C₅V₂W₃ [Amm2]; r2SCAN; volume per atom 10 A^3/atom
AuCoCu [P3m1], +2% biaxial strain parallel to (112̄0); r2SCAN; volume per atom 14 A^3/atom